DFT results

1. vapor-phase ligand metathesis of MoO2Br2 with Ga(CH3)3 giving MoO2(CH3)Br and Ga(CH3)2Br: ωB97X-D3(BJ) entropy of the singlet transition state relative to the separated reactants at 298 K and 1 bar -186.7 J/(mol K), zero-point energy correction to the activation enthalpy from separated reactants (singlet pathway) 5.7 kJ/mol